First-principles data

Formula; System; Functional; Remark; Result
Hf0.5Zr0.5O2:La (Pca2₁, 6.25% cation-site substitution, 1.56% of O sites vacant for charge balance); stress-free, one quasi-random Hf15Zr15La2O63 cell; r²SCAN+rVV10; -; "average Born effective charge of La 4.30 e; average Born effective charge of Hf 5.23 e; average Born effective charge of Zr 5.29 e; average Born effective charge of O -2.64 e"
t-phase ZrO2 (P42/nmc) with 6.25% La (cation-site basis) and 1.56% compensating O vacancies (O-site basis); clamped to the polar phase's (001) plane at 0% biaxial strain, in its own lowest orientation, one quasi-random Zr30La2O63 cell; r²SCAN+rVV10; -; "average Born effective charge of La 4.27 e; average Born effective charge of Zr 5.40 e; average Born effective charge of O -2.71 e"
Pca2₁ ZrO2 with La on 6.25% and Ta on 6.25% of the cation sites; stress-free, one quasi-random Zr28La2Ta2O64 cell; r²SCAN+rVV10; -; "average Born effective charge of La 4.36 e; average Born effective charge of Zr 5.39 e; average Born effective charge of Ta 6.29 e; average Born effective charge of O -2.69 e"
monoclinic (P21/c) ZrO2 with La on 6.25% of the cation sites and Ta on 6.25% of the cation sites; clamped to the polar phase's (001) plane at 0% biaxial strain, in its own lowest orientation, one quasi-random Zr28La2Ta2O64 cell; r²SCAN+rVV10; -; "average Born effective charge of La 4.35 e; average Born effective charge of Zr 5.32 e; average Born effective charge of Ta 6.34 e; average Born effective charge of O -2.66 e"
tetragonal (P42/nmc) ZrO2 co-doped with La on 12.5% and Ti on 6.25% of the cation sites, with compensating vacancies on 3.12% of the O sites; stress-free, one quasi-random Zr26La4Ti2O62 cell; r²SCAN+rVV10; the tetragonal cell is distorted, and is tetragonal only on average; "average Born effective charge of La 4.23 e; average Born effective charge of Zr 5.41 e; average Born effective charge of Ti 4.95 e; average Born effective charge of O -2.70 e"
tetragonal (P42/nmc) Hf0.5Zr0.5O2 co-doped with La on 3.12% and Sc on 3.12% of the cation sites, with compensating vacancies on 1.56% of the O sites; stress-free, one quasi-random Hf15Zr15LaScO63 cell; r²SCAN+rVV10; the tetragonal cell is distorted, and is tetragonal only on average; "average Born effective charge of La 4.20 e; average Born effective charge of Hf 5.25 e; average Born effective charge of Zr 5.35 e; average Born effective charge of Sc 3.94 e; average Born effective charge of O -2.65 e"
HfO2:La (Pca2₁, 6.25% cation-site substitution, 1.56% of O sites vacant for charge balance); (111) film at -3% biaxial strain, one quasi-random Hf30La2O63 cell; r²SCAN+rVV10; -; "average Born effective charge of La 4.32 e; average Born effective charge of Hf 5.18 e; average Born effective charge of O -2.60 e"
P21/c ZrO2 co-doped with 6.25% La and 6.25% Gd on the cation sublattice, charge-compensated by vacancies on 3.12% of O sites; stress-free, one quasi-random Zr28La2Gd2O62 cell; r²SCAN+rVV10; -; "average Born effective charge of La 4.26 e; average Born effective charge of Zr 5.24 e; average Born effective charge of Gd 4.07 e; average Born effective charge of O -2.63 e"
ZrO2 in the monoclinic P21/c phase, La substituting on 12.5% of cation sites and F on 6.25% of anion sites; stress-free, one quasi-random Zr28La4O60F4 cell; r²SCAN+rVV10; -; "average Born effective charge of La 4.35 e; average Born effective charge of Zr 5.23 e; average Born effective charge of O -2.63 e; average Born effective charge of F -1.56 e"
tetragonal (P42/nmc) ZrO2 co-doped with La on 12.5% and Si on 6.25% of the cation sites, with compensating vacancies on 3.12% of the O sites; stress-free, one quasi-random Zr26La4Si2O62 cell; r²SCAN+rVV10; the tetragonal cell is distorted, and is tetragonal only on average; "average Born effective charge of La 4.24 e; average Born effective charge of Zr 5.33 e; average Born effective charge of Si 3.61 e; average Born effective charge of O -2.63 e"
tetragonal (P42/nmc) Hf0.5Zr0.5O2 co-doped with La on 3.12% and Y on 3.12% of the cation sites, with compensating vacancies on 1.56% of the O sites; stress-free, one quasi-random Hf15Zr15LaYO63 cell; r²SCAN+rVV10; "the tetragonal cell is distorted, and is tetragonal only on average; the cell is held, and may deform if free"; "average Born effective charge of La 4.22 e; average Born effective charge of Hf 5.26 e; average Born effective charge of Zr 5.37 e; average Born effective charge of Y 4.02 e; average Born effective charge of O -2.66 e"
tetragonal (P42/nmc) Hf0.5Zr0.5O2 co-doped with La on 6.25% and Al on 6.25% of the cation sites, with compensating vacancies on 3.12% of the O sites; stress-free, one quasi-random Hf14Zr14La2Al2O62 cell; r²SCAN+rVV10; the tetragonal cell is distorted, and is tetragonal only on average; "average Born effective charge of La 4.25 e; average Born effective charge of Hf 5.19 e; average Born effective charge of Zr 5.29 e; average Born effective charge of Al 3.06 e; average Born effective charge of O -2.60 e"